First-principles data

Ni5Ta (space group F-43m)
functional: DFT-r2SCAN
E_form: -0.21 eV atom⁻¹

MgCl2 (space group P-4m2)
functional: r²SCAN+rVV10
E_form: -2.10 eV atom⁻¹
expt.: MgCl2 (C19, R-3m): formation enthalpy -641.1 kJ/mol (298 K)

Hg2Ag2SiTeS4 (space group P2_1)
functional: DFT-r2SCAN
E_form: -0.35 eV atom⁻¹

Bi2AgTe4 (space group C2/m)
functional: r²SCAN+rVV10
E_form: -0.14 eV atom⁻¹

Ga3Sb17 (space group Cm)
functional: r²SCAN+rVV10
E_form: -0.03 eV atom⁻¹

Ga2Be11Pd13 (space group P4/mmm)
functional: DFT-r2SCAN
E_form: -0.57 eV atom⁻¹

ZnNi2Si3 (space group R3m)
functional: DFT-r2SCAN
E_form: -0.33 eV atom⁻¹

Cd30SiSe32 (space group P-43m)
functional: r²SCAN+rVV10
E_form: -0.69 eV atom⁻¹

PdSrBa (space group R3m)
functional: r²SCAN+rVV10
E_form: -0.40 eV atom⁻¹

VNiAgO4 (space group R-3)
functional: r²SCAN+rVV10
E_form: -1.68 eV atom⁻¹

HfCoAc2O6 (space group P2_1/c)
functional: r²SCAN+U
E_form: -3.35 eV atom⁻¹

Ta4Zr4C7 (space group R3m), NSP calculation
functional: DFT-r2SCAN
E_form: -0.85 eV atom⁻¹